First-principles data

[r²SCAN] Rb2CuBrF6 (I4/mmm): ab-plane hole mass = 4.3 mₑ, m_h* along c = 8.2 mₑ
[r²SCAN] Ca₄SeS₃ (P2/c, No. 13): hole effective mass at 7° from the c axis = 0.81 mₑ, m_h at 7° to the (100) plane normal = 0.91 mₑ, effective mass of holes in the b direction = 0.92 mₑ